Simulation summary

| crystal | system | theory | remark | result |
|---|---|---|---|---|
| added sulfur atom in amorphous Ta2N | in one cell, at the highest saddle of the easiest endless path, with nearby atoms Ta 2.25, Ta 2.34, Ta 2.38, Ta 2.44, Ta 2.53, Ta 2.78 Å away, without zero-point energy | PBEsol on rescaled r2SCAN geometries | not checked against measurements; an unconverged hop may be higher; for H in metallic glasses such barriers are mostly above the measured ones; a learned potential made the glass | per-atom permeation barrier with respect to gaseous triplet S2 0.34 eV |
| Zr at an W site in a-Ru46W28N26 | mean over sites | r²SCAN | not checked against measurements; a learned potential made the glass; only 2 sites gave a value | E_sub with μ_Zr and μ_W set to the bulk elements -1.94 eV |
| WS2 (2H, freestanding monolayer, 4% biaxial tension) with F in place of one S atom | - | r2SCAN+rVV10 | - | lowest-energy charge state for a mid-gap Fermi level 0.00 e |
| gas-phase dissociation YH(tBu)2⁻ (rearranged) → YH(tBu)⁻ (rearranged) + tBu | - | ωB97M-V//ωB97X-D3(BJ) | not checked against measurements | energy change on dissociation at 0 K 2.25 eV |
| Hf(cyclo[C(CH2)CHCHCHCH]) adsorbed on Hf/N-terminated HfN(100) | - | rev-vdW-DF2 | - | net atoms-in-molecules (AIM) charge of the adsorbate -0.01 e; work function change upon adsorption at one adsorbate per 1.03 nm² 0.63 eV; harmonic ν_max of the adsorbate 3148 1/cm |
| a-GaZnO (Ga:Zn = 1:1) | Zn atom (bonded to 4 O; 3.58 Å from the defect) at interstitial H (charge -1; as a hydroxyl; nearest metals Ga at 2.5 Å, Zn at 2.6 Å, Zn at 2.8 Å, Zn at 2.8 Å and Ga at 3.1 Å) | HSE06 on r2SCAN geometries | such values missed their lab check; a learned potential made the glass; metals trap two of the electrons; includes a lasting rearrangement of the glass | ⁶⁷Zn NMR quadrupolar coupling parameter C_Q 21.5 MHz |
| H interstitial in low-density amorphous InGaZnO4 (4.75 g/cm³) | 168-atom sample no. 4 | HISS + transition-state theory with r2SCAN prefactors | a learned potential made the glass; the activation energy is too high, to judge by measurements | diffusion activation energy of the defect (charge state +1, 100–400 °C) 1.09 eV; log10 of the pre-exponential factor of the diffusion coefficient in cm²/s, q = +1, from 100 to 400 °C -2.3 |
| clean Cu(111) surface | Cl atom (bonded to Ta) of intact adsorbed TaCl5, coverage 1.14 per nm² | PBEsol ΔSCF on r2SCAN+rVV10 geometries | not checked against measurements; a charge-transfer final state, so the main line may lie higher | ΔEB(Cl 2p3/2) + Φ(adsorbate-free surface), relative to the average over 5 Cl bonded to Ta in gaseous TaCl5 -2.97 eV |